Calculated properties

r2SCAN run on hexagonal Pa-Ni-Cu-Al compound Pa₁₄Ni₈Cu₄₂Al in P-6, hexagonal finished: density = 10.97 g/cc, decomposition energy ΔEd (compound minus competing phases) = 38 meV per atom, cohesive energy = 4.62 eV/atom, total DOS at the Fermi energy = 0.66 per eV per atom